Calculations on the gas-phase oxidative addition of HCl to IrCl₃ to form IrHCl₄ with PBE0-D3(BJ)//ωB97X-D3(BJ) (remark: the same calculation in ωB97M-V missed its lab check on activation energies; strong spin-orbit coupling is left out) yield a ΔH‡ (298 K, triplet path, vs. separated reactants) of -15.7 kJ/mol.
Calculations on 2H-MoS2 (P63/mmc) with P on 1% of the S sites (3.7×10²⁰ cm⁻³) (bulk layered crystal, periodic array of neutral dopants, at the undoped r2SCAN+rVV10 lattice, no spin-orbit coupling) with TASK on r2SCAN+rVV10 geometries (remark: not checked against measurements) yield an EV − EF of 0.226 eV and a distance of the Fermi level below the bottom of the conduction band of 1.407 eV.
With RPBE on rescaled rev-vdW-DF2 geometries, we obtain for O penetration into Al-terminated θ-CuAl₂(001) (O coverage 1.4 × 10¹⁴ cm⁻², on-surface → subsurface (to 2.15 Å depth), lowest-energy site for each) (remark: not checked against measurements) an Ea (overall, without ZPE) of 1.85 eV.
With rev-vdW-DF2, we obtain for the reaction Ta(NH)Br* + H* → Ta(NH)* + HBr* on N-terminated ε-TaN(10-11) (remark: this method puts whole depositions too far uphill) a reaction energy with each species adsorbed separately of 2.90 eV.